Within GGA-PBEsol, the (110) surface of Cd2SPo in I-42d (8.9 Å film) is found to have an ionization energy of 5.34 eV.
Within HSE06 hybrid DFT, Na2Li2ZrSO3 in Cm, No. 8 is found to have a volume of 13.5 Å³ per atom.